Simulation summary

Compound  Symmetry  System  Theory  Computed direct gap E_g,dir [eV]  measured
Ba₂SiN₂Cl₂  C2/m, no. 12  at p = 2 GPa  revPBE  3.165  -
cubic aluminium antimonide  -  uniaxially strained by +1.5% along [001]  B3LYP  2.844  unstrained AlSb (zincblende, F-43m): smallest direct gap = 2.3 eV (0 K, at zone centre)